First-principles data

1. wurtzite Al0.67Sc0.33N with Gd on 12.5% of the cation sites, stress-free, one quasi-random Al26Sc16Gd6N48 cell, uniform polarization reversal through the layered hexagonal structure: r²SCAN+rVV10 Psp (half the switching charge along c) 96.8 μC/cm², mean anion–cation relative displacement 0.981 Å, effective anion charge averaged over the switching path -3.05 e
2. aqueous complexation reaction Ni(H2PO4)(H2O)5⁺ + H2PO4⁻ = Ni(H2PO4)2(H2O)4⁰ + H2O, ligand, in any protonation state: phosphate: PBE0-D3(BJ)/SMD//B3LYP-D4 with 12 explicit outer waters (remark: the same calculation in ωB97M-V/SMD missed its lab check; the method's mean absolute error on like measurements is 2.2 log units) log10 K_assoc at T = 25 °C -0.5